First-principles data

Si0.5Ge0.5(100)-(2×1):H surface (one H on each dimer atom) with 19.6 O per nm² then adsorbed, reaction 1/2 O2(g) → O(surface), 1.23 nm² supercell by RPBE//r2SCAN+rVV10 (remark: r2SCAN+rVV10 missed its lab check on metals; a rebuilt layer, which a real surface needn't reach; one random arrangement of the alloy) -> avg. reaction energy, zero to current coverage -3.16 eV, mean reaction energy between 13.1 nm⁻² and this coverage -2.90 eV
initially bare In2O3(111) slab in the bixbyite structure with 0.6 O/nm² removed and 2 F added in place of each, reaction O(surface) + F2(g) → 2 F(surface) + 1/2 O2(g), 1.78 nm² supercell by r2SCAN+rVV10 (remark: not checked against measurements) -> avg. reaction energy, zero to current coverage -5.49 eV